Simulation summary

compound  space group  system  functional  remark  result
monoclinic hafnia  -  pair made of a substitutional F impurity at the O site and a substitutional Lu impurity at the Hf site, ground-state structure at each charge state q  HSEsol  not checked against measurements  charge-state +1 relaxation volume, Fermi level pinned to the valence band edge 3.2 Å^3; relaxation volume for q = +1, EF at the CBM 5.1 Å^3
θ-aluminum oxide  -  Pd at an interstitial site, minimum-energy geometry along the jump path  r2SCAN  a rival form or path lies close; not checked against measurements  charge-state +2 relaxation volume, Fermi level pinned to the valence band edge 15.2 Å^3; relaxation volume for q = +2, EF at the CBM 29.6 Å^3
3C-silicon carbide  F4̄3m  pair made of a Si vacancy defect and H at an interstitial site, ground-state structure at each charge state q  DD-r2SCAN  the spin is unsure; not checked against measurements  charge-state -1 relaxation volume, Fermi level pinned to the valence band edge 3.1 Å^3; relaxation volume for q = -1, EF at the CBM 3.4 Å^3; formation energy shift per percent of tensile biaxial (001) strain, q = -1, at EF = EV -61 meV/%; rate of change of the formation energy with uniaxial-stress tensile strain along [110], q = -1, Fermi energy at the valence band edge, lowest value over orientations -45 meV/%; max. dE_f/dε over orientations (uniaxial stress ∥ [110], tensile ε > 0, q = -1, EF = E_VBM) -20 meV/%
quartz (silica)  P3₂21  pair made of a substitutional Al impurity at the Si site and a substitutional Zr impurity at the Si site, ground-state structure at each charge state q  HSE06  not checked against measurements  relaxation volume in charge state 0 26.5 Å^3
ZB gallium arsenide  -  Ir at an interstitial site, ground-state structure at each charge state q  DD-r2SCAN  -  charge-state -1 relaxation volume, Fermi level pinned to the valence band edge 17.7 Å^3; relaxation volume for q = -1, EF at the CBM -0.4 Å^3; lowest (most negative or least positive) strain derivative of the formation energy among defect orientations, (001) biaxial tension, charge state -1, Fermi level at the valence band maximum -109 meV/%; upper bound over defect orientations of the formation energy change per unit tensile biaxial strain in the (001) plane, charge -1, Fermi level at VBM -67 meV/%; rate of change of the formation energy with uniaxial-stress tensile strain along [110], q = -1, Fermi energy at the valence band edge, lowest value over orientations -59 meV/%; max. dE_f/dε over orientations (uniaxial stress ∥ [110], tensile ε > 0, q = -1, EF = E_VBM) -33 meV/%